DFT results

crystal; space group; lab value; functional; result
BaPtCuAl; No. 160; -; r²SCAN; "spectral width of the hyperbolic regime 0.00 eV; average imaginary part of the interband relative permittivity (800–2500 nm) 20"
Ag2InSnSe4; No. 31; -; r2SCAN+rVV10; "main component Vzz of the EFG tensor at Sn 2.20 ×10²¹ V/m²; asymmetry parameter of the electric field gradient at Sn 0.04"
SrLaCu10; Pmmm; -; r²SCAN; "number of 5d electrons per lanthanum atom in filled states 2.5; normalized first moment of the occupied La 5d projected density of states about EF -2.83 eV; number of 4f electrons per lanthanum atom in filled states 0.2; normalized first moment of the occupied La 4f projected density of states about EF -2.55 eV; number of 3d electrons per copper atom in filled states 9.8; normalized first moment of the occupied Cu 3d projected density of states about EF -3.16 eV"
La2Ir4Ge3As; No. 115; -; r²SCAN; average imaginary part of the interband relative permittivity (800–2500 nm) 33
HfTiMnIn; No. 99; -; r²SCAN; "first-neighbor distance r(Ti–Mn) 2.63 Å; first-neighbor distance r(Hf–Mn) 2.83 Å; first-neighbor distance r(Ti–In) 2.94 Å"
lithium sulfate (Li2SO4); No. 63; Li2SO4 (fcc, Fm-3m): bulk modulus = 19.7 GPa (single crystal, 920 K, from elastic constants, Brillouin scattering); r²SCAN; "linear pressure coefficient of Eg 87.2 meV/GPa; theoretical bandgap volume deformation potential αV -5.39 eV; theoretical derivative of the smallest direct gap with respect to ln V -5.98 eV; K 61.8 GPa"
Mg8In2Bi; C2/m; -; r²SCAN; "imaginary part of the interband dielectric function at 3 eV 7.2; imaginary part of the interband dielectric function at 5 eV 1.6"
Na3Tl3MgI8; R-3m; -; r2SCAN+rVV10; ΔHf -1.1 eV/atom
Cs3Ag2O4; No. 63; -; r²SCAN; "m*_DOS (electrons) 14 mₑ; 300 K effective density of conduction-band states NC 1.4e+21 per cm³; energy difference from the first conduction band to the next with the same spin 0.10 eV; mh* 13 mₑ; hole DOS mass mdh 9.9 mₑ; valence band effective density of states Nv at room temperature 7.8e+20 per cm³"
Ba2P7I; No. 11; -; r2SCAN+rVV10; "conduction-band effective mass along b 0.63 mₑ; electron effective mass me* at 11° from c 1.0 mₑ; electron effective mass at 11° from the normal to the bc plane 1.4 mₑ"
ZrSnTe; No. 129; -; r²SCAN; average imaginary part of the interband relative permittivity (800–2500 nm) 10
PrCuGa3; No. 107; -; r²SCAN; "average Bader volume per Pr atom 21.1 Å^3; average Bader volume per Cu atom 16.4 Å^3; average Bader volume per Ga atom 18.5 Å^3"
VSn2; Fddd; -; r²SCAN; "orbital-resolved DOS at EF for V 3d (eV⁻¹ per V atom) 0.75; orbital-resolved DOS at EF for Sn 5s (eV⁻¹ per Sn atom) 0.040; orbital-resolved DOS at EF for Sn 5p (eV⁻¹ per Sn atom) 0.26"
Sc2IrAl3; No. 194; -; r²SCAN; "CIE 1976 lightness 79; a* (CIELAB colour) -2; color parameter b* 9; chroma in the CIE L*a*b* colour space 9"
Ni3RuGe2; Pmc21; -; r²SCAN; cell volume per atom 12 Å3/atom
HfTiCoNi; No. 216; -; r²SCAN; ΔHf -0.3 eV/atom